DFT results

We ran harmonic transition-state theory on r²SCAN+rVV10//rev-vdW-DF2 on the reaction HCOOH* → HCO* + OH* on Mo(110) precovered with 2.3 acac per nm² (1.75 nm² cell, acac: acetylacetonate) (remark: the same calculation in rev-vdW-DF2 missed its lab check on clean surfaces' barriers; the layer rearranges into a higher form than its reference, and a lower one may exist; the layer rearranges into a lower form than its reference; the layer has a lower arrangement that the search missed) and found that its log10 of the site-normalized backward rate constant in s⁻¹ at unit coverages, 300 °C is -5.9.
When the band of the Si-O stretch of OH bonded to Hf and Si (mixed with the torsion of OH bonded to Si; 2 modes per cell) at the reacting site before the step Hf-O-H* + HfCl4 → Hf-O-HfCl3* + HCl (earlier: HfCl4 binds at O-H and loses Cl as HCl, then H2O replaces the grafted group's Cl with OH, releasing HCl (three times)) on hydroxylated (101) face of α-cristobalite SiO2 with 4.9 OH nm⁻² present as single silanols (in-plane cell area of 1.6 nm²) is calculated with rev-vdW-DF2 (remark: not checked against measurements), the infrared intensity per cell for polarization perpendicular to the surface is 18 km/mol.
When a C atom (in a molecule with no bond to the surface; bonded to 2 H and 2 C; one of 2 alike) of intact adsorbed BuOH on β-Si3N4(0001) with 6.0 NH2 and 6.0 NH per nm² (coverage 0.67 per nm²) is calculated with r²SCAN ΔSCF on r²SCAN+rVV10 geometries (remark: its lab check passed, but had no case like this), the C 1s core-level binding energy (CLBE, from the surface's pre-adsorption vacuum level, aligned to one measured peak) is 289.22 eV.
We ran HSE06 hybrid DFT on a Ge dangling bond backed by two Ge atoms and one Si atom near the interface of SiO2 on Si0.25Ge0.75(001) at its own lattice constant (0.5 Å into the Si0.25Ge0.75 from interface 2, total charge 0, reaction: Ge-H + H2O → Ge-OH + H2) (remark: one path at one site in one model; not checked against measurements) and found that its E_a (forward) is 1.99 eV.
When Al on La's site next to N on O's site in hexagonal La2O3 [P-3m1] (charge 0, spin 1/2, on the O site with 6 La at a mean 2.73 Å, about Cs symmetry, nucleus: La with 6 O at 2.36 to 2.85 Å and 1 N at 2.75 Å, 2.75 Å from the atom with the most spin, mean of 2 alike) is calculated with HSE06 hybrid DFT (remark: this charge is never the stable one; the isotropic part lacks core polarization), the lanthanum-139 principal hyperfine constant closest to zero is -13.2 MHz, the middle eigenvalue of the ¹³⁹La hyperfine interaction tensor (ordered by absolute value) is -15.9 MHz and the lanthanum-139 principal hyperfine constant A_zz (largest in magnitude) is -19.2 MHz.
When the •Ge≡O3 defect near the GeO2/Ge(110) interface (2.0 Å into the a-GeO2 from interface 2) is calculated with r2SCAN meta-GGA (remark: one site in one model; one charge is only metastable; the same calculation in HSE06 missed its lab check), the (+1/0) charge transition level above the Ge VBM is -0.31 eV and the (0/-1) charge transition level above the Ge VBM is 0.32 eV.
When a surface Ta atom (bonded to H and 3 N, and to S of the adsorbate; level with the adsorbate-free surface's top heavy atom) beside reacted EtSH (split into C2H5 (on Ta), S (on Ta) and H (on Ta)) on bare θ-TaN(0001), ending in Ta (adsorbate coverage of 1.12 per nm²) is calculated with RPBE ΔSCF on r²SCAN+rVV10 geometries (remark: its lab check passed, but had no case like this; the surface is metastable, as it has a lower form; other products may be lower), the ΔBE(Ta 4f7/2) vs. the substrate peak is -0.55 eV.
When the aqueous oxidation of the Si-Si bond of SiH2(SiH3)-SiH3 (a cluster model of silicon) by HO2⁻ (6 further explicit waters, etchant at 1 mol/L, multistep oxidation) is calculated with LC-ωPBE-D3(BJ)/SMD//B3LYP-D4 (remark: this method missed its lab check), the complexation free energy at 25 °C (reactant complex minus separated reactants) is 38.0 kJ mol⁻¹, the ΔG‡(TS1) vs. separated reactants (Si–O formation, 25 °C) is 42.0 kJ mol⁻¹, the ΔG(INT) vs. separated reactants (bond intact, 25 °C) is 32.9 kJ mol⁻¹, the relative Gibbs energy of TS2 at 25 °C (forming Si–O, breaking Si–Si and O–O, separated reactants = 0) is 87.1 kJ mol⁻¹ and the G_rel of the product complex (25 °C, reference: infinitely separated reactants) is -477.6 kJ mol⁻¹.
We ran ωB97X-D3(BJ) on the gas-phase reaction Ta(CH3)3Cl2 + HBr → Ta(CH3)3BrCl + HCl and found that its first reactant's reacting Ta–Cl bond length is 2.33 Å, its MBO(Ta–Cl) for the reacting bond in the first reactant is 1.11, its Hirshfeld atomic charge on tantalum in reactant 1 is 0.68 e, its H–Br bond length (reacting bond, second reactant) is 1.42 Å and its Mayer's bond order for the reacting hydrogen-bromine bond in the second-listed reactant is 0.99.
We ran HSE06 ΔSCF on r²SCAN+rVV10 geometries on an O atom (in O3Ru; bonded to Ru, and to 2 Si of the surface) of reacted RuO4 (split into O2Ru (on Ge and Si), O (on Ge and Si) and O (on Si)) on Si0.5Ge0.5(100)-(2×1), with one Cl on each dimer atom (coverage 0.82 per nm²) (remark: not checked against measurements; one random arrangement of the alloy; other products may be lower) and found that its O 1s core-electron binding energy shift (ΔCEBE) relative to O bound to Ru in an isolated RuO4 molecule is -1.44 eV.
We ran r²SCAN ΔSCF on HSE06 geometries on an O atom (bonded to 2 Si at 1.61 to 1.63 Å with an angle of 160°; 3.5 Å from the defect's centre; 2.8 Å into the amorphous SiO2 from the interface) at a Si dangling bond (backed by two O and one Si) with added SH (charge 0; 2.1 Å into the amorphous SiO2 from the interface) in a stack of SiO2 on Si(110) (remark: atoms' shifts narrowly missed their lab check; one small model of the interface) and found that its O 1s core-level shift (CLS) referenced to the same atom in the defect-free cell is 0.19 eV.
When the reaction WF6 → WF5* + F* (dissociative adsorption) on bare p(2×2) reconstruction of Ge(100), dimers buckled (A = 1.28 nm² per surface cell) is calculated with r²SCAN+rVV10 (remark: the saddle covers only part of the step), the ΔZPE‡ (transition state minus adsorbed state) is 0.00 eV and the ZPE(TS) − ZPE(separated reactants) is 0.02 eV.
We ran HSE06 on r²SCAN+rVV10 geometries on wurtzite Al0.75Sc0.25N with P on 4.17% of the anion sites (stress-free, one quasi-random Al36Sc12P2N46 cell, uniform polarization reversal through the layered hexagonal structure) (remark: not checked against measurements) and found that its energy barrier for polarization reversal is 187.3 meV per formula unit.
We ran r²SCAN on r²SCAN+rVV10 geometries on a surface Ir atom (bonded to O and 9 Ir, and to Cl of the adsorbate; 1.0 Å below the adsorbate-free surface's top heavy atom) beside reacted MoCl5 (split into Cl4Mo (on Ir and O) and Cl (on Ir)) on Ir(111) with one fcc-bound O atom per four top-layer Ir atoms (2×2 periodicity) (adsorbate coverage of 0.98 per nm²) (remark: other products may be lower) and found that its Q_Bader of Ir (ground state) is 0.36 e and its net Bader charge of the core-ionized iridium atom, core-hole charge included is 0.18 e.
When an ordered monolayer of C6H6O (R-OH → RO* + H*, R = phenyl, H* on a surface anion) on bare tetragonal SrTiO3(001), SrO-ended (areal density 3.3 nm⁻², 1-molecule supercell) is calculated with r²SCAN+rVV10 on rev-vdW-DF2 geometries (remark: this kind of calculation missed its lab check; such changes were mostly too negative), the work function change upon coating (vacuum level shift, no band bending) is 2.30 eV.
When an O atom (bonded to 3 Ga; 2.99 Å from the defect) at an O vacancy (charge +2; the missing O was bonded to 4 Ga; nearest metals Ga at 2.1 Å, Ga at 2.3 Å, Ga at 2.4 Å, Ga at 2.7 Å and Ga at 3.1 Å) in amorphous In-Ga oxide (In:Ga = 1:5) is calculated with r2SCAN meta-GGA (remark: such values missed their lab check; a learned potential made the glass; includes a lasting rearrangement of the glass), the ¹⁷O quadrupole coupling constant (C_Q) is 7.09 MHz and the EFG tensor asymmetry is 0.18.